With r2SCAN on r2SCAN+rVV10 geometries, we obtain for a substrate-free ZrO2 film 6 cation layers thick, cut parallel to the (101) plane of the tetragonal P42/nmc crystal (Miller indices on a 3.6 × 3.6 × 5.2 Å lattice, bare, 1 Sn dopant(s) on Zr sites per 45 Å², dopants in the central layers of the film) (remark: not checked against measurements) a solution energy (taking up rutile SnO2 and giving off monoclinic ZrO2) of 0.455 eV per Sn and a magnitude of the dopant-induced change in the vacuum potential step across the slab of 0.02 eV.